DFT results

C22H28N6O8Zn (space group P-1) by r²SCAN+rVV10 => mean Bader charge (N) -0.99 e, mean Bader charge (H) 0.24 e, mean Bader charge (Zn) 1.41 e, mean Bader charge (C) 0.36 e, mean Bader charge (O) -1.27 e
Er2CuGe4O12 (space group P-1) by r²SCAN+U => mean Bader charge (Er) 2.27 e, mean Bader charge (Cu) 1.29 e, mean Bader charge (Ge) 2.49 e, mean Bader charge (O) -1.32 e
BaNiHfS3 (space group Cmcm) by r2SCAN => mean Bader charge (Ba) 1.43 e, mean Bader charge (Ni) 0.24 e, mean Bader charge (Hf) 2.12 e, mean Bader charge (S) -1.27 e
ordered Rb0.5K0.5S (space group P-62m) by r²SCAN+rVV10 => mean Bader charge (Rb) 0.79 e, mean Bader charge (K) 0.81 e, mean Bader charge (S) -0.80 e
CsPdP2O7 (space group C2) by r2SCAN => mean Bader charge (Cs) 0.94 e, mean Bader charge (Pd) 1.35 e, mean Bader charge (P) 3.85 e, mean Bader charge (O) -1.43 e
BaAgCmSe3 (space group Cmcm) by r²SCAN+rVV10 => mean Bader charge (Ag) 0.13 e, mean Bader charge (Ba) 1.46 e, mean Bader charge (Cm) 1.76 e, mean Bader charge (Se) -1.12 e
Ta2WBe2 (space group P4/mbm) by r2SCAN => mean Bader charge (Ta) 0.66 e, mean Bader charge (W) -1.22 e, mean Bader charge (Be) 0.36 e
Ca3Fe2Re2O12 (space group P1) by r²SCAN+U => mean Bader charge (Ca) 1.62 e, mean Bader charge (Fe) 1.63 e, mean Bader charge (Re) 3.05 e, mean Bader charge (O) -1.18 e
ScTaMn4 (space group R3m) by r2SCAN => mean Bader charge (Sc) 1.48 e, mean Bader charge (Ta) 0.37 e, mean Bader charge (Mn) -0.46 e
Cs2CaGeBr6 (space group Fm-3m) by r²SCAN+rVV10 => mean Bader charge (Cs) 0.87 e, mean Bader charge (Ca) 1.54 e, mean Bader charge (Ge) 1.06 e, mean Bader charge (Br) -0.72 e
CoSn8 (space group P-62m) by r2SCAN => mean Bader charge (Co) -0.50 e, mean Bader charge (Sn) 0.06 e
Mg2ScTi3S8 (space group R-3m) by r2SCAN => mean Bader charge (Mg) 1.68 e, mean Bader charge (Sc) 1.89 e, mean Bader charge (Ti) 1.75 e, mean Bader charge (S) -1.31 e